DFT results

Formula	Symmetry	System	Functional	Remark	Result
tetragonal LiPt<sub>2</sub>Y	I4/mmm	-	r2SCAN+SOC	-	N(E) within ~0.2 eV of E<sub>F</sub> 0.360 states/eV per atom; mean carrier speed at the Fermi energy 6.221 10⁵ m/s
monoclinic SnAu<sub>4</sub>Pd	C2/m	(010)-plane biaxial strain: +2.25%	r2SCAN+SOC	-	N(E) within ~0.2 eV of E<sub>F</sub> 0.331 states/eV per atom; total energy per atom referenced to zero strain 4.638 meV/atom; avg. in-plane stress (+ = tension) 1.673 GPa
tetragonal Co<sub>2</sub>CaSi<sub>2</sub>	I4/mmm	under biaxial strain of +2.4% in the (001) plane, other dimensions fixed	DFT-HSE06	-	N(E) within ~0.2 eV of E<sub>F</sub> 0.223 states/eV per atom; total energy per atom referenced to zero strain 16.86 meV/atom; avg. in-plane stress (+ = tension) 7.277 GPa
Zr2Sn	Cmmm	-	SG4	-	N(E) within ~0.2 eV of E<sub>F</sub> 0.761 states/eV per atom
orthorhombic Ga<sub>2</sub>InN<sub>2</sub>As	Imm2	(001)-plane biaxial strain: -0.75%	DFT-HSE06	-	N(E) within ~0.2 eV of E<sub>F</sub> 0.079 states/eV per atom; total energy per atom referenced to zero strain 0.763 meV/atom; avg. in-plane stress (+ = tension) -1.082 GPa
orthorhombic PdNiV<sub>4</sub>	Cmmm	(001)-plane biaxial strain: +3%	DFT (LDA)	-	N(E) within ~0.2 eV of E<sub>F</sub> 1.131 states/eV per atom
Zn2InN	P63/mmc	on the lattice of Mg2InN	DFT-PBEsol	-	N(E) within ~0.2 eV of E<sub>F</sub> 0.348 states/eV per atom
rhombohedral ZnCuIrSr	R3m	-	mBEEF	-	N(E) within ~0.2 eV of E<sub>F</sub> 0.418 states/eV per atom; mean carrier speed at the Fermi energy 5.029 10⁵ m/s
orthorhombic V<sub>2</sub>HfSi<sub>6</sub>	C222	-	vdW-DF	-	N(E) within ~0.2 eV of E<sub>F</sub> 0.331 states/eV per atom
Hf4AlPb	I422	-	DFT (LDA)	-	N(E) within ~0.2 eV of E<sub>F</sub> 0.608 states/eV per atom
cubic La<sub>4</sub>O	Pm-3m	(110)-plane biaxial strain: -1.6%	WC	-	N(E) within ~0.2 eV of E<sub>F</sub> 1.086 states/eV per atom
orthorhombic Mo<sub>2</sub>HfN	Cmmm	keeping the HfTi<sub>2</sub>N lattice	DFT-HSE06	-	N(E) within ~0.2 eV of E<sub>F</sub> 0.625 states/eV per atom; mean carrier speed at the Fermi energy 3.829 10⁵ m/s
orthorhombic Rh<sub>5</sub>Ta<sub>3</sub>	Cmmm	(001)-plane biaxial strain: +1.6%	optB88-vdW	-	N(E) within ~0.2 eV of E<sub>F</sub> 0.785 states/eV per atom
cubic SnFe<sub>2</sub>Mn	Fm-3m	-	DFT-HSE06	not the ground state	N(E) within ~0.2 eV of E<sub>F</sub> 0.741 states/eV per atom; spin polarisation near the Fermi level -74.51 %; largest on-site spin moment 3.936 μB
rhombohedral IrSr<sub>2</sub>Ge	R3m	keeping the Sr<sub>2</sub>NiGe lattice	DFT (LDA)	-	N(E) within ~0.2 eV of E<sub>F</sub> 0.870 states/eV per atom; mean carrier speed at the Fermi energy 3.428 10⁵ m/s
orthorhombic Sc<sub>2</sub>Si<sub>3</sub>	Fdd2	-	TM	-	N(E) within ~0.2 eV of E<sub>F</sub> 0.373 states/eV per atom
hexagonal Ag<sub>2</sub>ZnPt	P-6m2	-	DFT-r2SCAN	-	N(E) within ~0.2 eV of E<sub>F</sub> 0.337 states/eV per atom; mean carrier speed at the Fermi energy 8.948 10⁵ m/s; direction-averaged Drude plasma frequency 7.165 eV; Drude plasma frequency for light polarized in the basal plane 7.916 eV; intraband plasma energy for polarisation parallel to the c axis 5.356 eV; direction-averaged ρλ 9.442 10⁻¹⁶ Ω m²
rhombohedral GaZn<sub>2</sub>Ag	R3m	[1-100]–[11-20] shear strain: +2.25%	N12	-	N(E) within ~0.2 eV of E<sub>F</sub> 0.281 states/eV per atom; mean carrier speed at the Fermi energy 10.06 10⁵ m/s; total energy per atom referenced to zero strain 0.580 meV/atom; shearing stress 0.431 GPa
tetragonal IrLaScSr<sub>2</sub>	P4/mmm	-	BLYP	-	N(E) within ~0.2 eV of E<sub>F</sub> 1.437 states/eV per atom
Zr5Si	R32	on the lattice of Ti5Si	DFT-PBEsol	-	N(E) within ~0.2 eV of E<sub>F</sub> 0.838 states/eV per atom
orthorhombic WTa<sub>3</sub>	Cmcm	-	r2SCAN+rVV10	-	N(E) within ~0.2 eV of E<sub>F</sub> 0.963 states/eV per atom
Nb3Ru4Cu	I4/mmm	-	MS-B86bl	-	N(E) within ~0.2 eV of E<sub>F</sub> 0.300 states/eV per atom
tetragonal AlLa<sub>2</sub>CaO	P4/mmm	-	DFT-PBEsol	-	N(E) within ~0.2 eV of E<sub>F</sub> 0.514 states/eV per atom; G<sub>VRH</sub> 41.20 GPa; aggregate Young's modulus Y (VRH) 102.7 GPa; C<sub>11</sub> 139.3 GPa; C<sub>12</sub> 32.24 GPa; C<sub>13</sub> 40.98 GPa
tetragonal CoCu<sub>8</sub>	I4/mmm	-	DFT-HSE06	-	N(E) within ~0.2 eV of E<sub>F</sub> 0.258 states/eV per atom; spin polarisation near the Fermi level -7.43 %; largest on-site spin moment 2.001 μB